| formula | case | method | remark | result |
|---|---|---|---|---|
| the reaction CHCHO* → CHCO* + H* on W(110) | - | r²SCAN+rVV10//rev-vdW-DF2 | the same calculation in rev-vdW-DF2 missed its lab check | energy barrier for the surface reaction from the adsorbed initial state 0.61 eV |
| reaction Ru(cymene)* → Ru(cyclo[C(C(CH3)2)CHCHC(CH3)CHCH])* + H* on Ru(10-11) | cymene: p-cymene | r²SCAN+rVV10//rev-vdW-DF2 | the same calculation in rev-vdW-DF2 missed its lab check | energy barrier for the surface reaction from the adsorbed initial state 0.75 eV |
| the reaction Al(C2H5)Cl2* → Al(C2H5)Cl* + Cl* on Al/Ni-terminated NiAl(110) | - | RPBE//rev-vdW-DF2 | the saddle has no imaginary mode on a rigid slab | energy barrier for the surface reaction from the adsorbed initial state 0.42 eV; ETS − E(gas-phase reactant) -0.17 eV |
| CH2OH* → CHOH* + H* on the Si-terminated Mo3Si(110) surface | - | r²SCAN+rVV10//rev-vdW-DF2 | the same calculation in rev-vdW-DF2 missed its lab check | energy barrier for the surface reaction from the adsorbed initial state 1.07 eV |
| dissociation of BN(C(CH3)(NCH3))(CH3)* into Me-amd* and B* on the Rh(111) surface | Me-amd: N,N'-dimethylacetamidinate | RPBE//rev-vdW-DF2 | - | energy barrier for the surface reaction from the adsorbed initial state 1.73 eV |
| CH4(ads) → CH3(ads) + H(ads) on the Ir(211) surface | - | r²SCAN+rVV10//rev-vdW-DF2 | the same calculation in rev-vdW-DF2 missed its lab check | energy barrier for the surface reaction from the adsorbed initial state 0.22 eV; ETS − E(gas-phase reactant) -0.14 eV |
| SiHF2* → SiHF* + F* on the Si-terminated NbSi2(10-12) surface | - | rev-vdW-DF2 | this method missed its lab check | energy barrier for the surface reaction from the adsorbed initial state 0.35 eV |
| cyclo[CH2CH2CH2CHCH]_ads → cyclo[CH2CH2CHCHCH]_ads + H_ads at the molybdenum (111) surface | - | optB88-vdW//rev-vdW-DF2 | the same calculation in rev-vdW-DF2 missed its lab check | energy barrier for the surface reaction from the adsorbed initial state 0.34 eV; ETS − E(gas-phase reactant) -1.30 eV |
| dissociation of adsorbed SiCl2I2 into SiClI2* and Cl* on Si-terminated C54 TiSi2(111) | - | r²SCAN+rVV10//rev-vdW-DF2 | the same calculation in rev-vdW-DF2 missed its lab check | energy barrier for the surface reaction from the adsorbed initial state 0.88 eV; ETS − E(gas-phase reactant) 0.30 eV |
| elementary step PtCl(CO)* → PtCl* + CO* on Si-terminated PtSi(011) (b < a < c setting) | - | RPBE//rev-vdW-DF2 | - | energy barrier for the surface reaction from the adsorbed initial state 1.32 eV |
| reaction Ti(N(CH3)2)2(NH3)* → Ti(N(CH3)2)2* + NH3* on N/Ti-terminated TiN(100) | - | RPBE//rev-vdW-DF2 | - | energy barrier for the surface reaction from the adsorbed initial state 0.60 eV |
| the reaction COH* → OH* + C* on Al-terminated Al3Ti(110) | - | r²SCAN+rVV10//rev-vdW-DF2 | the same calculation in rev-vdW-DF2 missed its lab check | energy barrier for the surface reaction from the adsorbed initial state 0.37 eV |
| splitting of adsorbed MoF6 into adsorbed MoF5 and one fluorine adatom on the silicon-terminated (10-11) plane of hexagonal MoSi2 | - | r²SCAN+rVV10//rev-vdW-DF2 | the same calculation in rev-vdW-DF2 missed its lab check; the surface itself rearranges | energy barrier for the surface reaction from the adsorbed initial state 0.73 eV; ETS − E(gas-phase reactant) -1.94 eV |
| the reaction SiHN(CH3)2* → SiN(CH3)2* + H* on Si-terminated CoSi2(111) | - | r²SCAN+rVV10//rev-vdW-DF2 | the same calculation in rev-vdW-DF2 missed its lab check | energy barrier for the surface reaction from the adsorbed initial state 0.78 eV |
| dissociation of adsorbed AlHCl2 into adsorbed AlCl2 and H on the Al/Ir-terminated IrAl(110) surface | - | r²SCAN+rVV10//rev-vdW-DF2 | the same calculation in rev-vdW-DF2 missed its lab check; a bond is so stretched that an adsorbate may be little more than its pieces | energy barrier for the surface reaction from the adsorbed initial state 0.21 eV |
| CH3CHCH2(ads) → CH2CHCH2(ads) + H(ads) on the Cu(111) surface | - | r²SCAN+rVV10//rev-vdW-DF2 | the same calculation in rev-vdW-DF2 missed its lab check | energy barrier for the surface reaction from the adsorbed initial state 0.93 eV; ETS − E(gas-phase reactant) 0.26 eV |